Computed values

[r2SCAN] GaAlF6 in R-3, (10-10) surface: surface energy σ = 0.97 J m⁻²
[r2SCAN+rVV10] K3TeSe2Cl(0 1 0) surface in Amm2: surface energy σ = 0.28 J m⁻²
[r2SCAN] Ir3AlSi3(1 0 2) surface in P4_12_12 (remark: perhaps lowered by a distortion): surface energy σ = 1.91 J m⁻²
[r2SCAN] AgO(1 0 0) surface in P4_2/m: surface energy σ = 0.79 J m⁻²